DFT results

Within HSE06 on r2SCAN geometries, a hydroxyl's H at interstitial H (charge -1; with two electrons trapped on metals) in InGaZnO₄ (amorphous, quench rate = 270 K/ps) (remark: such values missed their lab check, which had only other elements; a learned potential made the glass; some sites may ionize in a larger cell; some sites aren't minima in HSE06; most sites include a lasting rearrangement of the glass; most sites are probably less stable than at charge +1) is found to have an absolute ²H quadrupole coupling constant C_Q, averaged over 34 sites of 0.246 MHz, a ²H quadrupole coupling e²qQ/h (C_Q), smallest magnitude among 34 sites of 0.105 MHz, a largest ²H NMR quadrupolar coupling magnitude C_Q in a set of 34 sites of 0.319 MHz and a 1σ spread in the magnitude of C_Q(²H) across 34 sites of 0.053 MHz.